Q: What does rev-vdW-DF2 give for the band of the bend of OH bonded to Si (mixed with the rock of CH3 bonded to Si; the lower in wavenumber of 2 such; one mode per cell) at the reacting site after the step O-H* + SiMe3(NMe2) → O-SiMe3* + HNMe2 on α-quartz SiO2(0001) covered with geminal silanols at a density of 9.7 nm⁻² (simulation cell of 1.4 nm²) (remark: not checked against measurements; the product may have lower forms)?
A: The infrared intensity (per cell, field normal to the surface) is 16 km/mol.